Simulation summary

W3PtS8 [P-6m2] was studied in r2SCAN+rVV10, where its calculated energy gap equals 0.00 eV. Within rVV10, Ge2Sc2Te5 [P-3m1, trigonal] is found to have an atomic volume of 29.8 Å³ per atom. Within DFT (PBE), GeSiO4 [F-43m] is found to have a calculated energy gap of 4.25 eV. Ti8Si5Ge3 [C2/m, monoclinic] (biaxially strained by -3% in the (100) plane) was studied in DFT (PBE), where its lattice parameter a equals 9.036 Å, its b-axis length equals 7.108 Å, its unit cell dimension c equals 8.170 Å, its calculated density equals 5.149 g/cm³, its nearest-neighbor distance averaged over all atoms equals 2.578 Å and its minimum first-shell distance around Ti equals 2.553 Å. CaFCl [P4/nmm, tetragonal] (biaxially strained by -0.75% in the (001) plane) was studied in MACE-MPA-0 (machine-learned potential), where its strain energy E_s equals 0.519 meV/atom and its mean in-plane normal stress in the tension-positive convention equals -0.638 GPa. Within DFT (PBEsol), AuGaS2 [R-3m, rhombohedral] is found to have an electron effective mass m* of 0.24 m₀. An atomically thin sheet of MoVSe4 (in the unit cell of MoVS4) was studied in DFT (r2SCAN), where its work function equals 5.37 eV. Within DFT (PBEsol), AgCuCd [Imma, orthorhombic] (uniaxial strain ε = -0.75% along [001]) is found to have a longest Ag–neighbour distance in the first coordination sphere of 3.060 Å and an average transverse strain of 0.339 %.